First-principles data

* short-circuited Ni(111)/Hf$_{0.5}$Zr$_{0.5}$O$_{2}$(111)/Ni(111) capacitor with the film in the ferroelectric Pca2_1 phase, single-domain ordered-alloy slab with 6 cation planes, face-centered cubic nickel strained to match it, abrupt contacts, P = 0 for cubic fluorite, planes indexed in the direction of P: r2SCAN+rVV10 (remark: not checked against measurements) DOS at the Fermi level in cation layer 1 0.041 per eV per cation, DOS at the Fermi level in cation layer 2 0.0025 per eV per cation, DOS at the Fermi level in cation layer 3 0.00015 per eV per cation, DOS at the Fermi level in cation layer 4 0.00019 per eV per cation, DOS at the Fermi level in cation layer 5 0.0030 per eV per cation, DOS at the Fermi level in cation layer 6 0.069 per eV per cation